{"compound": "silicon (space group Fd-3m) with a substitutional gallium concentration of 1.5×10²¹ atoms/cm³ (3.12 at.%)", "system": "periodic array of neutral dopants, at the undoped r2SCAN lattice", "method": "r²SCAN", "remark": "the same calculation in HSE06 missed its lab check", "change from spin-orbit coupling in the optical effective mass (undoped host with as many holes in rigid bands) [%]": 1}